Formula & Space group & System & Functional & Remark & Result \\
\hline
rhombohedral BaBiO$_3$ & - & Pb$_{Bi}$ (site 1 of 2), substituted fraction x = 1/6 & rev-vdW-DF2 & doubtful: it includes the strain energy of another functional's geometry & substitution energy 0.6 eV \\
Zn$_2$Pt$_{19}$Ag$_{15}$ & Cm & intermediate pair configuration & r²SCAN & doubtful: the reference from which the result counts may be unsound & interaction energy of the pair (negative for attraction) -0.173 eV \\
WSSe & Pnnm & neutral W vacancy, 24-atom cell, from the pure elements & DFT-LDA & doubtful: it includes the strain energy of another functional's geometry & defect formation energy 5.1 eV \\
MgHg$_2$Te$_3$(100) slab & Cmc2$_1$ & 13.7-Å-thick slab & MACE-MPA-0 (machine-learned potential) & - & surface energy 0.1 J/m2 \\
TaVB3 & Cmcm & (001) surface, 9.1 Å film & TM & - & work function 4.6 eV \\
Mg2La3Pt2AuIn & Amm2 & - & MACE-MPA-0 (machine-learned potential) & - & volume 24 Å³/atom \\
RuB$_2$ & Pmmn & Nb$_{Ru}$, substituted fraction x = 1/8 & DFT-LDA & doubtful: it includes the strain energy of another functional's geometry & substitution energy -0.4 eV \\
Cs2Rb2K4Pd3PtTe8 & P1 & - & rev-vdW-DF2 & - & computed band gap 0.7 eV \\
calcite-type FeBO$_3$ & R$\bar{3}$c & Co$_{Fe}$, substituted fraction x = 1/8 & HSE & doubtful: the run may have ended in a false, metastable or unconverged electronic or spin state & computed widest gap near the Fermi level 3.093 eV; computed gap between filled and empty levels 3.093 eV; net spin moment of the cell 5 μB \\
Zr2Pd3PtSi4 & C222 & - & GAM & - & density of states within about 0.4 eV of the Fermi level 0.491 states/eV per atom \\
CoPt$_4$Zn & P4/mmm & - & PBEsol+DMFT & - & largest lasting moment of a d shell in the paramagnet 1.353 μB; largest instantaneous moment of a d shell 1.779 μB; mass enhancement of the quasiparticles 2.375 \\
Zr$_4$NbAu$_3$ & P4/mmm & - & HSE & - & density of states within about 0.4 eV of the Fermi level 0.798 states/eV per atom \\